First-principles data

DD-RSH-CAM predicts that a carbon interstitial in stibnite Sb2S3 has a nearest-neighbour C–S distance, charge state +4 of 1.68 Å, a nearest-neighbour C–S distance, charge state +2 of 1.79 Å and a nearest-neighbour C–S distance, charge state -2 of 1.74 Å.